First-principles data

| Compound | Case | Functional | Closest bonding distance of adsorbate Cl to surface Pd [angstrom] |
|---|---|---|---|
| HCl adsorbed on bare Pd(111) | coverage 0.95 per nm², reacted: split into Cl (on Pd) and H (on Pd), 1 Cl-H bond opened | vdW-DF2 | 2.51 |